DFT results

Q: What does GGA-PBE give for InGaS3 in R-3, rhombohedral (under uniaxial strain of -0.75% in the [0001] direction)?
A: The average transverse strain is 0.179 %.

Task: estimate the GGA-PBEsol result for TaWMo2C4 in P-6m2, hexagonal.
Answer: lattice parameter a 3.607 angstrom, unit cell dimension c 8.588 angstrom, density 10.38 g/cm³ and average nearest-neighbor distance 2.083 angstrom

Task: estimate the SevenNet-l3i5 (machine-learned potential) result for 2H-silicon carbide in P63mc, hexagonal (under uniaxial strain of -1.5% in the [11-20] direction).
Answer: elastic strain energy 2.417 meV atom⁻¹ and applied uniaxial stress (σ > 0 for tension) -4.906 GPa

Q: What does GGA-PBEsol give for Ti2CN in R-3m, rhombohedral (under biaxial strain of +3% in the (0001) plane)?
A: The electronic DOS in a window of about ±0.2 eV centered on the Fermi energy is 0.327 states/eV per atom, the ⟨v_F⟩ is 5.871 10⁵ m/s, the elastic strain energy is 30.87 meV atom⁻¹ and the average in-plane stress (tensile positive) is 16.69 GPa.